Within rVV10, Ga2B2N3As (Pmm2) is found to have an E_f of 0.1 eV/atom.

Within PBEsol, BeTe3 (P-42_1m) is found to have an E_f of 0.2 eV/atom.

Within PBE, Sn3Al (P-6m2) is found to have an E_f of 0.1 eV/atom.

Within r²SCAN, MoCu (R-3m) (remark: doubtful: it includes the strain energy of another functional's geometry) is found to have an E_f of 0.4 eV/atom.

Within PET-OMat-S (machine-learned potential), Sc6BSnSi (P-6) is found to have an E_f of -0.5 eV/atom.

IrCo2NiCu4 (P4/mmm) was studied in PET-OMat-S (machine-learned potential), where its E_f equals 0.2 eV/atom.

GeSn5O6 (P4mm) was studied in rev-vdW-DF2, where its E_f equals -1.4 eV/atom.

Within MACE-MPA-0 (machine-learned potential), MoSi (Cmmm) is found to have an E_f of -0.1 eV/atom.

Within LDA, In3PAs2 (P3m1) is found to have an E_f of -0.2 eV/atom.

Within LDA, YAlSe3 (P6_3/mmc) (remark: doubtful: it includes the strain energy of another functional's geometry) is found to have an E_f of -1.3 eV/atom.

A two-dimensional (2D) nanosheet of TiVTe4 was studied in PBEsol, where its E_f equals -0.5 eV/atom.

Sn2Pb4Se3Te3 (Cm) was studied in PBEsol, where its E_f equals -0.4 eV/atom.

CsRbH2 (P4/mmm) was studied in WC (remark: doubtful: it includes the strain energy of another functional's geometry), where its E_f equals -0.2 eV/atom.

Within PBE, Nb2C (Fd-3m) is found to have an E_f of -0.5 eV/atom. Experimentally, Nb2C (hexagonal) has a formation enthalpy of -186.2 kJ/mol (298 K).

Within PBEsol, Pt6HgSn (R-3m) is found to have an E_f of -0.1 eV/atom.

Within PBE, HfWC2 (Imma) is found to have an E_f of -0.5 eV/atom.

Ga2AlPAs2 (Cm) was studied in PET-OMat-S (machine-learned potential), where its E_f equals -0.4 eV/atom.

Within PBE, TbWFe11 (Imm2) is found to have an E_f of 0.0 eV/atom.

Within r²SCAN, TiMoN (C2) (remark: doubtful: it includes the strain energy of another functional's geometry) is found to have an E_f of -0.9 eV/atom.

InAlO3 (R32) was studied in WC (remark: doubtful: it includes the strain energy of another functional's geometry), where its E_f equals -2.3 eV/atom.

Ca2TiNbO6 (P4/mmm) was studied in PBE, where its E_f equals -3.0 eV/atom.

Mo3Cr2B (P4_132) was studied in PBE, where its E_f equals 0.1 eV/atom.

Within PBE, SnGeO4 (Cmmm) is found to have an E_f of -1.6 eV/atom.

Within PET-OMat-S (machine-learned potential), HfVSSe3 (P3m1) (remark: doubtful: it includes the strain energy of another functional's geometry) is found to have an E_f of -1.0 eV/atom.